First-principles data

compound, case, method, remark, "highest defect-mode frequency in the harmonic, fixed-host approximation [cm^-1]", net charge on that F (Bader partitioning) [e]
fluorine-on-oxygen substitutional defect in InGaZnO4 (amorphous), "charge -1, as a fluoride ion, with two electrons trapped near it, with F bonded to Ga at 2.13 Å, In at 2.21 Å, In at 2.32 Å, In at 2.50 Å", DFT-r2SCAN, a learned potential made the glass; in a larger cell the conduction band may take its electrons, 368, -0.82